Calculated properties

According to PET-OMat-S (machine-learned potential), ZrCrSi4C6 (space group Pmm2) has a volume of 11.5 Å³ per atom.